crystal & case & method & remark & result \\
\hline
Si-O hydrolysis aided by F⁻ (aqueous, SiO2 modeled as the cluster Si(OSiH3)2F-OSiH3) & plus 3 explicit H2O, etchant conc. 1 M, proceeding associatively & r2SCAN-D4/SMD//B3LYP-D4 & this method missed its lab check & activation free energy at 25 °C (largest rise from the reactants or any earlier minimum) 44.2 kJ mol⁻¹; log10(k_Eyring/s⁻¹) per bond at 25 °C with 1 mol/L etchant 5.1 \\
aqueous cleavage of the Si-O bond of Si(CH=CH2)(OH)2-OSiH3 (a cluster model of a low-k film or a silane's monolayer) by OH⁻ & plus 3 explicit H2O, etchant conc. 1 M, proceeding associatively & LC-ωPBE-D3(BJ)/SMD//B3LYP-D4 & this method missed its lab check & activation free energy at 25 °C (largest rise from the reactants or any earlier minimum) 56.7 kJ mol⁻¹; log10(k_Eyring/s⁻¹) per bond at 25 °C with 1 mol/L etchant 2.9 \\
silicon–carbon bond cleavage by the F⁻ ion in water for SiC or SiCO modeled as the cluster Si(OH)3-CH2SiH3 & no further explicit waters, etchant at 1 mol/L, associative path & PBE0-D3(BJ)/SMD//B3LYP-D4 & this method missed its lab check; B3LYP-D4 and ωB97M-V disagree, so the saddle may be misplaced; with so few waters the separated reactants lie too high, so the etchant seems too reactive & activation free energy at 25 °C (largest rise from the reactants or any earlier minimum) 89.4 kJ mol⁻¹; log10(k_Eyring/s⁻¹) per bond at 25 °C with 1 mol/L etchant -2.9 \\
breaking of the Zr-O bond in a cluster model of ZrO2, Zr(OH)3-OZr(OH)3, on reaction with HF2⁻ in the aqueous phase & plus 3 explicit H2O, etchant conc. 1 M, route beginning with attachment of the incoming group to the metal & LC-ωPBE-D3(BJ)/SMD//B3LYP-D4 & this method missed its lab check; the metal has fewer neighbors than in many solids, so may react far more easily than its film; the metal may hold too few waters; ωB97M-V's barriers on metals are below measured ones; forms with a further bridge, which can be much lower, were left out & activation free energy at 25 °C (largest rise from the reactants or any earlier minimum) 50.6 kJ mol⁻¹; log10(k_Eyring/s⁻¹) per bond at 25 °C with 1 mol/L etchant 3.9 \\
reaction SiH2(OH)-SiH2OH + F⁻ (Si-Si cleavage, aqueous, Si cluster model) & with 3 extra explicit water molecules and 1 M etchant, via an associative route other than the lowest route identified & DLPNO-CCSD(T)/CBS//B3LYP-D4 plus ωB97M-V/SMD solvation & this method missed its lab check & activation free energy at 25 °C (largest rise from the reactants or any earlier minimum) 72.7 kJ mol⁻¹ \\
water attack facilitated by NH3(aq) on the SiN_x model cluster SiF3-N(SiH3)2 with rupture of the Si–N bond & with 3 extra explicit water molecules and 1 M etchant, via an associative route other than the lowest route identified & LC-ωPBE-D3(BJ)/SMD//B3LYP-D4 & this method missed its lab check; ωB97M-V's Si-N barriers are far below those from measured etch rates & activation free energy at 25 °C (largest rise from the reactants or any earlier minimum) 54.3 kJ mol⁻¹ \\
HF attack on a GaCl2(H2O)-PH2 cluster representing GaP with Ga–P bond rupture in aqueous medium & plus 3 explicit H2O, etchant conc. 1 M, route beginning with attachment of the incoming group to the metal & ωB97M-V/SMD//B3LYP-D4 & this method missed its lab check; the metal has fewer neighbors than in many solids, so may react far more easily than its film; the metal may hold too few waters; ωB97M-V's barriers on metals are below measured ones & activation free energy at 25 °C (largest rise from the reactants or any earlier minimum) 45.3 kJ mol⁻¹; log10(k_Eyring/s⁻¹) per bond at 25 °C with 1 mol/L etchant 4.9 \\
breaking of the Si-N bond by F⁻(aq) in silicon nitride modeled as the cluster Si(NHSiH3)3-NH2 & plus 3 explicit H2O, etchant conc. 1 M, proceeding associatively & r2SCAN-D4/SMD//B3LYP-D4 & this method missed its lab check; ωB97M-V's Si-N barriers are far below those from measured etch rates & activation free energy at 25 °C (largest rise from the reactants or any earlier minimum) 51.7 kJ mol⁻¹; log10(k_Eyring/s⁻¹) per bond at 25 °C with 1 mol/L etchant 3.7 \\
aqueous cleavage of the Ge-N bond of Ge(OH)3-NHGeH3 (a cluster model of germanium oxynitride) by acid hydrolysis with H3O⁺ & plus 3 explicit H2O, etchant conc. 1 M, proceeding associatively & LC-ωPBE-D3(BJ)/SMD//B3LYP-D4 & this method missed its lab check & activation free energy at 25 °C (largest rise from the reactants or any earlier minimum) 44.3 kJ mol⁻¹; log10(k_Eyring/s⁻¹) per bond at 25 °C with 1 mol/L etchant 5.0 \\
HF-induced Si–O bond scission in Si(CH3)2(OH)–OSi(OH)3 (low-k OSG cluster model) in water & plus 3 explicit H2O, etchant conc. 1 M, proceeding associatively & r2SCAN-D4/SMD//B3LYP-D4 & this method missed its lab check & activation free energy at 25 °C (largest rise from the reactants or any earlier minimum) 76.9 kJ mol⁻¹; log10(k_Eyring/s⁻¹) per bond at 25 °C with 1 mol/L etchant -0.7 \\
Si–Ge bond oxidation in SiH2F-GeH3 (SiGe model cluster) by aqueous HO2⁻ & 3 extra explicit H2O, [etchant] = 1 M, multistep oxidation, not the lowest path found & ωB97M-V/SMD//B3LYP-D4 & this method missed its lab check; rough, as a constrained structure stands in for a saddle; ωB97M-V's barriers for Ge and SiGe are far above those from measured etch rates & activation free energy at 25 °C (largest rise from the reactants or any earlier minimum) 46.9 kJ mol⁻¹ \\
Si(CH3)(OH)2–OSiH3 + H3PO4·H3O⁺ (aqueous Si–O cleavage, low-k OSG cluster model) & direct reaction with 1 molar preassociated etchant, no adduct formed, 3 added explicit waters, not the lowest path identified & ωB97M-V/SMD//B3LYP-D4 & this method missed its lab check & activation free energy at 25 °C (largest rise from the reactants or any earlier minimum) 75.6 kJ mol⁻¹ \\
aqueous cleavage of the Si-O bond of Si(OSi(OH)3)2(OH)-OSi(OH)3 (a cluster model of SiO2) by HF & plus 3 explicit H2O, etchant conc. 1 M, proceeding associatively & ωB97M-V/C-PCM//B3LYP-D4 & this method missed its lab check & activation free energy at 25 °C (largest rise from the reactants or any earlier minimum) 67.3 kJ mol⁻¹; log10(k_Eyring/s⁻¹) per bond at 25 °C with 1 mol/L etchant 1.0 \\
hydrolytic cleavage of the silicon–oxygen bond of the SiO2 model compound Si(OSiH3)(OH)2-OSiH3 by H3O⁺ in aqueous acid & plus 3 explicit H2O, etchant conc. 1 M, proceeding associatively & r2SCAN-D4/SMD//B3LYP-D4 & this method missed its lab check; probably too high, as the hydronium must stay beside the bond & activation free energy at 25 °C (largest rise from the reactants or any earlier minimum) 82.5 kJ mol⁻¹; log10(k_Eyring/s⁻¹) per bond at 25 °C with 1 mol/L etchant -1.7 \\
HCl attack on a WO2(OH)-OWO2OH cluster representing WO3 with W–O bond rupture in aqueous medium & with 3 extra waters treated explicitly, 1 mol L⁻¹ preassembled etchant, metal first coordinates the incoming group & ωB97M-V/C-PCM//B3LYP-D4 & this method missed its lab check; rough, as its top isn't a saddle; the metal has fewer neighbors than in many solids, so may react far more easily than its film; the metal may hold too few waters; ωB97M-V's barriers on metals are below measured ones; forms with a further bridge, which can be much lower, were left out & activation free energy at 25 °C (largest rise from the reactants or any earlier minimum) 60.9 kJ mol⁻¹; log₁₀(k_TST/s⁻¹) per bond (25 °C, [preassociated etchant] = 1 M) 2.1 \\
HF attack on an InCl2(H2O)-NH2 cluster representing InN with In–N bond rupture in aqueous medium & plus 3 explicit H2O, etchant conc. 1 M, route beginning with attachment of the incoming group to the metal & ωB97M-V/C-PCM//B3LYP-D4 & this method missed its lab check; the metal has fewer neighbors than in many solids, so may react far more easily than its film; the metal may hold too few waters; ωB97M-V's barriers on metals are below measured ones & activation free energy at 25 °C (largest rise from the reactants or any earlier minimum) 64.9 kJ mol⁻¹; log10(k_Eyring/s⁻¹) per bond at 25 °C with 1 mol/L etchant 1.4 \\
aqueous cleavage of the Si-O bond of SiF-O at a corner of the cage Si4O6, whose other corners bear H (a cluster model of SiO2) by H3PO4 & with 3 extra explicit water molecules and 1 M etchant, via an associative route other than the lowest route identified & r2SCAN-D4/SMD//B3LYP-D4 & this method missed its lab check & activation free energy at 25 °C (largest rise from the reactants or any earlier minimum) 32.5 kJ mol⁻¹ \\
aqueous Hf–N bond cleavage by HF and H3O⁺ in the Hf(OH)3-NHHf(OH)3 cluster model of an oxidized hafnium nitride surface & with 3 extra waters treated explicitly, 1 mol L⁻¹ preassembled etchant, metal first coordinates the incoming group & PBE0-D3(BJ)/SMD//B3LYP-D4 & this method missed its lab check; rough, as its top isn't a saddle; the metal has fewer neighbors than in many solids, so may react far more easily than its film; the metal may hold too few waters; ωB97M-V's barriers on metals are below measured ones; forms with a further bridge, which can be much lower, were left out & activation free energy at 25 °C (largest rise from the reactants or any earlier minimum) 60.7 kJ mol⁻¹; log₁₀(k_TST/s⁻¹) per bond (25 °C, [preassociated etchant] = 1 M) 2.2 \\
water attack on the SiN_x model cluster Si(NHSiH3)2F-NHSiH3 in the aqueous phase with rupture of the Si–N bond & alternative associative route rather than the lowest found, in neat water with 3 additional explicit waters & PBE0-D3(BJ)/SMD//B3LYP-D4 & this method missed its lab check; ωB97M-V's Si-N barriers are far below those from measured etch rates & activation free energy at 25 °C (largest rise from the reactants or any earlier minimum) 66.4 kJ mol⁻¹ \\
the aqueous cleavage of the Si-Si bond of SiH2(OH)-SiH2CH3 (a cluster model of carbon-doped silicon) by HF & 3 further explicit waters, etchant at 1 mol/L, associative path & DLPNO-CCSD(T)/CBS//B3LYP-D4 plus ωB97M-V/SMD solvation & this method missed its lab check & activation free energy at 25 °C (largest rise from the reactants or any earlier minimum) 114.9 kJ mol⁻¹; log10(k_Eyring/s⁻¹) per bond at 25 °C with 1 mol/L etchant -7.3 \\
water-induced Ge–S bond scission in aqueous GeH2(OH)-SGeH3 (a molecular model of GeS2) & direct mechanism in pure water, no adduct, 3 extra explicit H2O, alternative to the lowest-energy path found & r2SCAN-D4/SMD//B3LYP-D4 & this method missed its lab check & activation free energy at 25 °C (largest rise from the reactants or any earlier minimum) 90.7 kJ mol⁻¹ \\
breaking of the Si-N bond by F⁻(aq) in silicon nitride modeled as the cluster SiF3-NHSiH3 & 1 further explicit water, etchant at 1 mol/L, an alternative to the lowest path found, associative path & LC-ωPBE-D3(BJ)/SMD//B3LYP-D4 & this method missed its lab check; with so few waters the separated reactants lie too high, so the etchant seems too reactive; ωB97M-V's Si-N barriers are far below those from measured etch rates & activation free energy at 25 °C (largest rise from the reactants or any earlier minimum) 84.9 kJ mol⁻¹ \\
wet-etch reaction in which aqueous HF2⁻ cleaves the Si-N bond of SiH3-NHSiH3 (a molecular model of polysilazane or H-rich nitride) & plus 3 explicit H2O, etchant conc. 1 M, proceeding associatively & PBE0-D3(BJ)/SMD//B3LYP-D4 & this method missed its lab check; ωB97M-V's Si-N barriers are far below those from measured etch rates & activation free energy at 25 °C (largest rise from the reactants or any earlier minimum) 47.4 kJ mol⁻¹; log10(k_Eyring/s⁻¹) per bond at 25 °C with 1 mol/L etchant 4.5 \\
breaking of the Nb-O bond in a cluster model of Nb2O5, NbO(OH)2-ONbO(OH)2, on reaction with F⁻ in the aqueous phase & plus 3 explicit H2O, etchant conc. 1 M, route beginning with attachment of the incoming group to the metal & PBE0-D3(BJ)/SMD//B3LYP-D4 & this method missed its lab check; the metal has fewer neighbors than in many solids, so may react far more easily than its film; the metal may hold too few waters; ωB97M-V's barriers on metals are below measured ones; forms with a further bridge, which can be much lower, were left out & activation free energy at 25 °C (largest rise from the reactants or any earlier minimum) 42.4 kJ mol⁻¹; log10(k_Eyring/s⁻¹) per bond at 25 °C with 1 mol/L etchant 5.4 \\
the aqueous cleavage of the Si-Si bond of SiH2(OH)-SiH2OH (a cluster model of silicon) by OH⁻ & 3 further explicit waters, etchant at 1 mol/L, an alternative to the lowest path found, associative path & r2SCAN-D4/SMD//B3LYP-D4 & this method missed its lab check & activation free energy at 25 °C (largest rise from the reactants or any earlier minimum) 68.1 kJ mol⁻¹ \\
the aqueous cleavage of the Ge-Si bond of Ge(SiH3)(OH)2-SiH3 (a cluster model of SiGe) by HF2⁻ with NH4⁺ & 3 further explicit waters, etchant at 1 mol/L, its parts already together, associative path & PBE0-D3(BJ)/SMD//B3LYP-D4 & this method missed its lab check; ωB97M-V's barriers for Ge and SiGe are far above those from measured etch rates & activation free energy at 25 °C (largest rise from the reactants or any earlier minimum) 130.0 kJ mol⁻¹; log₁₀(k_TST/s⁻¹) per bond (25 °C, [preassociated etchant] = 1 M) -10.0 \\
wet-etch step in which HF2⁻(aq) cleaves the Zn-O bond of Zn(OH)(H2O)2-OGa(OH)2(H2O) (a cluster standing in for IGZO, ITO or another oxide of In, Ga, Zn or Sn) & plus 3 explicit H2O, etchant conc. 1 M, route beginning with attachment of the incoming group to the metal & LC-ωPBE-D3(BJ)/SMD//B3LYP-D4 & this method missed its lab check; the metal has fewer neighbors than in many solids, so may react far more easily than its film; the metal may hold too few waters; ωB97M-V's barriers on metals are below measured ones; forms with a further bridge, which can be much lower, were left out & activation free energy at 25 °C (largest rise from the reactants or any earlier minimum) 18.4 kJ mol⁻¹; log10(k_Eyring/s⁻¹) per bond at 25 °C with 1 mol/L etchant 9.6 \\
rupture of the silicon–carbon bond of the low-k organosilicate model compound Si(OH)3-CH3 by the OH⁻ anion in an aqueous medium & plus 3 explicit H2O, etchant conc. 1 M, proceeding associatively & ωB97M-V/SMD//B3LYP-D4 & this method missed its lab check & activation free energy at 25 °C (largest rise from the reactants or any earlier minimum) 123.7 kJ mol⁻¹; log10(k_Eyring/s⁻¹) per bond at 25 °C with 1 mol/L etchant -8.9; common logarithm of the per-bond second-order rate constant k2 in L mol⁻¹ s⁻¹ (Eyring theory, 25 °C, infinite dilution) -8.9 \\
breaking of the Si-Ge bond in a cluster model of SiGe, SiH2(OH)-GeH3, on reaction with HF2⁻ in the aqueous phase & plus 3 explicit H2O, etchant conc. 1 M, proceeding associatively & ωB97M-V/C-PCM//B3LYP-D4 & this method missed its lab check; ωB97M-V's barriers for Ge and SiGe are far above those from measured etch rates & activation free energy at 25 °C (largest rise from the reactants or any earlier minimum) 51.6 kJ mol⁻¹; log10(k_Eyring/s⁻¹) per bond at 25 °C with 1 mol/L etchant 3.7 \\
Ga–O bond cleavage in the Ga silicate cluster model [Ga(OH)3-OSi(OH)3]⁻ by HF2⁻ in aqueous solution & with 3 more explicit water molecules and 1 mol dm⁻³ etchant, entering group attaches to the metal first, not the most favourable route found & ωB97M-V/SMD//B3LYP-D4 & this method missed its lab check; continuum solvation is poor at so high a charge; the metal has fewer neighbors than in many solids, so may react far more easily than its film; the metal may hold too few waters; ωB97M-V's barriers on metals are below measured ones; forms with a further bridge, which can be much lower, were left out & activation free energy at 25 °C (largest rise from the reactants or any earlier minimum) 46.0 kJ mol⁻¹ \\
reaction of the Ga2O3 model cluster Ga(OH)2(H2O)-OGa(OH)2(H2O) with HF2⁻ and NH4⁺ in water that breaks the Ga–O bond & with 3 extra waters treated explicitly, 1 mol L⁻¹ preassembled etchant, metal first coordinates the incoming group & r2SCAN-D4/SMD//B3LYP-D4 & this method missed its lab check; the metal has fewer neighbors than in many solids, so may react far more easily than its film; the metal may hold too few waters; ωB97M-V's barriers on metals are below measured ones; forms with a further bridge, which can be much lower, were left out & activation free energy at 25 °C (largest rise from the reactants or any earlier minimum) 30.5 kJ mol⁻¹; log₁₀(k_TST/s⁻¹) per bond (25 °C, [preassociated etchant] = 1 M) 7.5 \\
breaking of the silicon-silicon bond in SiH(SiH3)2-SiH3 (a molecular model of silicon) by HF under aqueous conditions & direct reaction in 1 M etchant without forming an adduct, 3 extra explicit solvent waters & LC-ωPBE-D3(BJ)/SMD//B3LYP-D4 & this method missed its lab check & activation free energy at 25 °C (largest rise from the reactants or any earlier minimum) 132.0 kJ mol⁻¹; log10(k_Eyring/s⁻¹) per bond at 25 °C with 1 mol/L etchant -10.3 \\